formula, symmetry, functional, result
BaIr, P6₃/mmc, r²SCAN+rVV10, barium site moment 0.04 μB
AsS2, P21, r²SCAN+rVV10, stiffness matrix element C44 11.8 GPa; stiffness matrix element C55 17.8 GPa; stiffness matrix element C66 7.1 GPa; stiffness matrix element C15 -4.0 GPa; stiffness matrix element C25 -1.1 GPa; stiffness matrix element C35 7.2 GPa
PbNi₂F₉, C2, r²SCAN+U, "b-axis hole mass mh,b 5.5 m₀"
ZrCoRhSn, F4̄3m, r²SCAN with spin–orbit coupling, Zr orbital magnetic moment (spin quantization axis along a) -0.003 μB; Co orbital magnetic moment (spin quantization axis along a) 0.053 μB; Rh orbital magnetic moment (spin quantization axis along a) 0.019 μB